DFT results

Q: What does rev-vdW-DF2//r2SCAN+rVV10 give for the etch step HBr(g) → Br (on 1 Zr) + H (on 1 O) (HBr splitting its H-Br bond, starting over Zr and O) on fluorinated monoclinic ZrO2(-111), with 18.0 F per nm² (1.33 nm² surface cell) (remark: not checked against measurements; a surface atom is also pulled from its site; the surface is metastable, as it has a lower form)?
A: The ΔE_rxn from isolated reactants to product is 0.81 eV.

Q: What does RPBE//rev-vdW-DF2 give for CH3N(CH3)CH2CH2NCH2 adsorbed on the (111) facet of CoSi2 with Si as the terminating layer (remark: the same calculation in rev-vdW-DF2 missed its lab check)?
A: The adsorption energy (negative values indicate binding) is -0.36 eV and the formation energy taking CH4(g), NH3(g) and H2(g) as reference states is 6.84 eV.

Q: What does r2SCAN+rVV10 give for α-cristobalite SiO2(101) with 4.9 Q3 silanols per nm² before adsorption, after taking up 0.6 HF per nm² (1.63 nm² surface cell) (remark: from a provisional projection)?
A: The arithmetic mean of the H-O ICOHP over added H atoms bonded to 1 O is -9.37 eV and the mean BO(H–O) by ICOBI, added H bonded to 1 O is 0.78.

Task: estimate the harmonic transition-state theory on RPBE//rev-vdW-DF2 result for the reaction Ru(EtCp)(dmpd)* → Ru(dmpd)* + (EtCp)* on Ru(0001) precovered with 7.5 O per nm² (1.59 nm² cell, dmpd: 2,4-dimethylpentadienyl) (remark: any barrier to entering the layer is left out; DFT didn't follow the whole path; may be too fast, as any rise to the separated fragments isn't counted).
Answer: log10(reaction probability per collision from the gas) at 300 °C, site blocking by the layer ignored -23.2

Task: estimate the r2SCAN+rVV10//rev-vdW-DF2 result for the reaction RuCp2* → Ru(cyclo[CCHCHCHCH])(Cp)* + H* on Al-terminated RuAl(100) precovered with 22.3 Ru per nm² (surface cell area 1.61 nm²) (remark: the same calculation in rev-vdW-DF2 missed its lab check on clean surfaces' barriers; the barrier may be far too high, as the path may not begin at the reactant's lowest pose; the program warned about an electronic state; the search may have missed a lower arrangement of the layer; it binds differently on the clean surface).
Answer: transition-state destabilisation relative to the clean surface, both energies referenced to the gas (positive = less stable) -4.85 eV

Task: estimate the detailed balance with unit sticking on rev-vdW-DF2 result for C2H6 adsorbed on Rh(111) (remark: this method missed its lab check on binding energies).
Answer: common logarithm of the desorption rate coefficient k_des in s⁻¹ at 200 °C 11.2, common logarithm of the desorption rate coefficient k_des in s⁻¹ at 300 °C 11.6 and common logarithm of the desorption rate coefficient k_des in s⁻¹ at 400 °C 11.9

Task: estimate the PBE0-D3(BJ)//ωB97X-D3(BJ) result for the gas-phase dissociation Mo(EtCp)(CO) → Mo(EtCp) + CO (remark: not checked against measurements).
Answer: BDE at 0 K 2.44 eV

Task: estimate the optB88-vdW//rev-vdW-DF2 result for CO2 adsorbed on Mo(111) (remark: the same calculation in rev-vdW-DF2 missed its lab check on binding energies).
Answer: adsorption Gibbs free energy ΔG_ads(T, p) at T = 200 °C and p = 10 Pa, harmonic approximation -0.87 eV, adsorption Gibbs free energy ΔG_ads(T, p) at T = 300 °C and p = 10 Pa, harmonic approximation -0.63 eV and adsorption Gibbs free energy ΔG_ads(T, p) at T = 400 °C and p = 10 Pa, harmonic approximation -0.39 eV